Simulation summary

With HSE06//r2SCAN+rVV10, we obtain for the reaction H(surface) + 1/2 Br2(g) → Br(surface) + 1/2 H2(g) on Si(110):H, one H on each top Si atom, after substituting Br for 2.4 H per nm² (A = 1.25 nm² per surface cell) (remark: r2SCAN+rVV10 missed its lab check on metals) a mean differential reaction energy over the range from zero to this coverage of -1.19 eV.
With transition-state theory on r2SCAN+rVV10, we obtain for MoO2Cl2 adsorbed on a full inhibitor layer of (dimethylamino)trimethylsilane (bound by SiMe3(NMe2) → SiC4H12N* + CH3*; 0.9 per nm²) on bare noncrystalline Al₂O₃ (slab cell with a surface area of 1.11 nm²) (remark: not checked against measurements; one patch of a glass that a learned potential made; with estimated vibrations) a molecular desorption activation energy from the local Arrhenius slope at 400 °C of 1.71 eV, a log10 of the pre-exponential factor for molecular desorption in s⁻¹ at 400 °C of 18.9, a base-10 logarithm of the rate constant for desorption of the intact molecule in s⁻¹ at 250 °C of 2.4, a base-10 logarithm of the rate constant for desorption of the intact molecule in s⁻¹ at 400 °C of 6.1 and a base-10 logarithm of the rate constant for desorption of the intact molecule in s⁻¹ at 550 °C of 8.5.
Calculations on the gas-phase reaction Hf(CH3)2Cp2 + C6H5OH → Hf(OC6H5)(CH3)Cp2 + CH4 (second reactant: a molecular model of a phenolic hydroxyl; surface modeled: an oxidised carbon mask, or a resist) with transition-state theory with Eckart tunneling on ωB97M-V//ωB97X-D3(BJ) (remark: not checked against measurements) yield a log10 of the fraction of collisions leading to reaction at 100 °C (high-pressure limit) of -10.8, a log10 of the fraction of collisions leading to reaction at 200 °C (high-pressure limit) of -10.2, a log10 of the fraction of collisions leading to reaction at 300 °C (high-pressure limit) of -9.8 and a log10 of the fraction of collisions leading to reaction at 400 °C (high-pressure limit) of -9.6.
Calculations on the Ti interstitial in 4H-SiC (4H polytype, charge 0, spin 1, about Cs symmetry, nucleus: Si with 4 C at 1.87 to 1.98 Å and 1 Ti at 2.40 Å, 2.4 Å from the atom with the most spin) with PBEsol on HSE06 geometries (remark: the ground state is unsure; the isotropic part lacks core polarization) yield a ²⁹Si isotropic hf coupling (Axx + Ayy + Azz)/3 of 8.27 MHz and a b(²⁹Si) (A∥ = a + 2b) of -0.84 MHz.